Computed values

Task: estimate the PET-OMat-S (machine-learned potential) result for Ba3Fe2S6 in I4/mmm (remark: not the ground state).
Answer: arithmetic mean of the Voigt and Reuss shear moduli 20.25 GPa, Hill-averaged Young's modulus 52.40 GPa, elastic constant C11 69.22 GPa, elastic constant C12 33.93 GPa, elastic constant C13 22.93 GPa and elastic constant C33 83.22 GPa